WMo$_{3}$N$_{2}$ [No. 115], neutral Mo-on-W antisite, 24-atom cell by DFT (PBEsol) (remark: doubtful: the cell isn't fully relaxed) → mean density of states in a window of roughly ±0.4 eV centred on E$_{F}$ 0.597 states/eV per atom
TiTaMo$_{2}$Co$_{12}$ [No. 187] by DFT (r2SCAN) → mean density of states in a window of roughly ±0.4 eV centred on E$_{F}$ 0.861 states/eV per atom
plutonium ditelluride (PuTe$_{2}$) [No. 129], neutral vacancy on the Te sublattice (5-fold site), 24-atom cell, Te-rich by hybrid DFT (HSE06) (remark: doubtful: it includes the strain energy of another functional's geometry) → E$_{form}$ 3.19 eV
NpPd2Ge2 [I4/mmm], (100) surface, 4.1 Å film by hybrid DFT (HSE06) (remark: doubtful: it includes the strain energy of another functional's geometry) → surface energy 1.22 J m⁻²
Hf3SSe3Te2 [P3m1], Cl substituting for S, 1 in 4 by r2SCAN+D3(BJ) → substitutional energy 0.31 eV
In$_{3}$AlAs$_{4}$ [No. 121] by HISS → calculated largest gap near E$_{F}$ 1.337 eV, calculated occupied-unoccupied gap 1.337 eV
CrB-type NbB [Cmcm], Mg substituting for Nb, 1 in 14 by hybrid DFT (HSE06) → substitutional energy 2.83 eV
sulphotsumoite (Bi$_{3}$Te$_{2}$S), Ni at the Bi position (next to 3 S), 1 in 18 by r2SCAN+rVV10 → cell parameter a 4.264 Å, c 23.80 Å, mean dopant–neighbour distance over the 3 closest atoms 2.376 Å, lattice volume change on a per-atom basis -2.693 %
YPdGa$_{2}$Al$_{4}$ [No. 123], neutral vacancy on the Pd sublattice, 32-atom cell by DFT (r2SCAN) → mean density of states in a window of roughly ±0.4 eV centred on E$_{F}$ 0.225 states/eV per atom
Y5Ge2O12 [C2/m], S substituting for O (site 3 of 4), 1 in 24 by DFT (LDA) (remark: doubtful: it includes the strain energy of another functional's geometry) → substitutional energy 1.92 eV
Ca$_{3}$RhIn$_{3}$Ge$_{2}$, (10$\bar{1}$0)-oriented film, about 13 Å thick (on the ordered crystal's own axes), with Y for the outermost Ca by optPBE-vdW → WF 3.63 eV
Ti$_{3}$Co$_{2}$Al$_{3}$ [No. 189], (10$\bar{1}$0) surface, 11.6 Å film by hybrid DFT (HSE06) → WF 4.11 eV
Nb$_{2}$ZnAl$_{3}$ [No. 194], (10$\bar{1}$0) surface, 8.9 Å film by DFT (r2SCAN) → WF 4.22 eV
BaCrS$_{3}$ [No. 194], (10$\bar{1}$0) surface, 5.7 Å film by PBEsol+DMFT → largest long-lived d-shell local moment in the paramagnetic state 2.199 μB, largest equal-time local magnetic moment of any d shell 2.659 μB
CuAsO$_{4}$ [No. 82], Ag at the Cu position, 1 in 4 by DFT (r2SCAN) → cell parameter a 5.709 Å, c 4.777 Å, mean dopant–neighbour distance over the 4 closest atoms 1.987 Å, lattice volume change on a per-atom basis 1.782 %
Sr4Hf3ZrO12 [P-1], As substituting for O (site 6 of 6), 1 in 24 by DFT (r2SCAN) (remark: doubtful: two programs disagree under PBEsol) → substitutional energy 8.46 eV
Cs2TeCl4Br2 [I4/mmm], (100) surface, 11.3 Å film by HSEsol (remark: doubtful: it includes the strain energy of another functional's geometry) → surface energy 0.08 J m⁻²
Fe$_{2}$NiGa inverse Heusler alloy by PBEsol+DMFT → largest long-lived d-shell local moment in the paramagnetic state 2.418 μB, largest equal-time local magnetic moment of any d shell 2.671 μB
Ru$_{2}$Co$_{3}$Ni$_{2}$ [No. 160], (11$\bar{2}$0) surface, 3.8 Å film by DFT (PBEsol) → surface energy 2.84 J m⁻²
Co$_{2}$GaAl [No. 225] by hybrid DFT (HSE06) → mean density of states in a window of roughly ±0.2 eV centred on E$_{F}$ 0.232 states/eV per atom, mean carrier speed at the Fermi energy 4.203 10⁵ m/s
Sc$_{4}$GeTeSe$_{2}$ [No. 10], neutral vacancy on the Sc sublattice (next to 2 Ge, 3 Se and 1 Te), 32-atom cell, from the pure elements by DFT (PBEsol) → E$_{form}$ 2.47 eV
LaYAgCu, (110)-oriented film, about 8 Å thick by DFT (PBEsol) → mean density of states in a window of roughly ±0.2 eV centred on E$_{F}$ 0.979 states/eV per atom
Ti$_{2}$Au [No. 139], (001) surface, 16.7 Å film by DFT (PBEsol) → mean density of states in a window of roughly ±0.2 eV centred on E$_{F}$ 1.208 states/eV per atom
Cd2HgS2Se [Cmc21], (100) surface, 18.9 Å film by DFT (LDA) → valence band maximum below the vacuum level 5.72 eV